Simulation summary

Q: What does r2SCAN+rVV10 give for a neutral lead vacancy in Co1 O6 Pb2 Te1 (C2/m) (30-atom cell, chemical potentials of the pure elements)?
A: The E_form is 3.55 eV.

Task: estimate the r2SCAN result for a neutral Zn vacancy (site 2 of 3) in CaAg2Zn9 (C2/m) (36-atom cell, from the pure elements).
Answer: E_form 0.74 eV

Task: estimate the vdW-DF2 result for a neutral interstitial oxygen atom in Mo3 Zn1 (Pm-3n) (32-atom cell, Mo-rich growth conditions) (remark: doubtful: it includes the strain energy of another functional's geometry).
Answer: E_form 0.61 eV

Task: estimate the r2SCAN-L result for a neutral barium vacancy (9-fold site) in Ba3 O9 Ti4 (R-3m) (32-atom cell, chemical potentials of the pure elements) (remark: doubtful: it includes the strain energy of another functional's geometry).
Answer: E_form 1.40 eV

Task: estimate the r2SCAN result for a neutral zinc vacancy (site 3 of 7) in Mg1 S5 Se3 Zn7 (P3m1) (48-atom cell, chemical potentials of the pure elements).
Answer: E_form 4.50 eV

Task: estimate the optB88-vdW result for neutral antisite carbon on the germanium sublattice (1-fold site) in C4 Ge3 Si1 (Pm) (32-atom cell, chemical potentials of the pure elements) (remark: doubtful: it includes the strain energy of another functional's geometry).
Answer: E_form 0.61 eV

Task: estimate the optB86b-vdW result for a neutral Ga-on-In antisite (site 3 of 3) in In5Ga3As8 (P3m1) (32-atom cell, from the pure elements) (remark: doubtful: it includes the strain energy of another functional's geometry).
Answer: E_form -0.29 eV

Task: estimate the TM result for a neutral interstitial lithium atom in lutetium fluoride (Pm-3m) (32-atom cell, Lu-rich growth conditions) (remark: doubtful: it includes the strain energy of another functional's geometry).
Answer: E_form 0.65 eV

Task: estimate the WC result for a neutral oxygen vacancy in Cs3 O4 Os1 (I4/mmm) (32-atom cell, chemical potentials of the pure elements) (remark: doubtful: it includes the strain energy of another functional's geometry).
Answer: E_form 2.87 eV

Q: What does r2SCAN give for a neutral H interstitial in Zr2TiC3 (I4/mmm) (30-atom cell, from the pure elements)?
A: The E_form is 0.49 eV.

Task: estimate the r2SCAN+SOC result for a neutral lanthanum vacancy in Ge4 Ir3 La2 Zn1 (C222) (30-atom cell, chemical potentials of the pure elements) (remark: doubtful: it includes the strain energy of another functional's geometry).
Answer: E_form 4.39 eV

Q: What does r2SCAN+D4+SOC give for a neutral strontium vacancy in Ag1 Cu3 Sb4 Sr2 (P-4m2) (40-atom cell, chemical potentials of the pure elements) (remark: doubtful: it includes the strain energy of another functional's geometry)?
A: The E_form is 3.71 eV.